First-principles data

r2SCAN gives Ba8Ni6N7 [C2/c] an elastic constant (C44) of 23.6 GPa, an elastic constant (C55) of 24.6 GPa, an elastic constant (C66) of 24.3 GPa, an elastic constant (C15) of -1.5 GPa, an elastic constant (C25) of -1.5 GPa and an elastic constant (C35) of -1.9 GPa. r2SCAN predicts that Sr3Ca12Mg [P4/mmm] has an elastic constant (C11) of 21.5 GPa, an elastic constant (C12) of 13.3 GPa, an elastic constant (C13) of 15.4 GPa, an elastic constant (C33) of 19.6 GPa, an elastic constant (C44) of 14.7 GPa and an elastic constant (C66) of 13.7 GPa. r2SCAN+rVV10 gives Ba6Pd2Au [C2/m] an elastic constant (C44) of 5.3 GPa, an elastic constant (C55) of 6.3 GPa, an elastic constant (C66) of 7.7 GPa, an elastic constant (C15) of 2.6 GPa, an elastic constant (C25) of 1.4 GPa and an elastic constant (C35) of 4.2 GPa. r2SCAN gives SrPd2P2 [P4/mmm] an elastic constant (C11) of 168 GPa, an elastic constant (C12) of 77.9 GPa, an elastic constant (C13) of 57.8 GPa, an elastic constant (C33) of 175 GPa, an elastic constant (C44) of 32.9 GPa and an elastic constant (C66) of 50.5 GPa.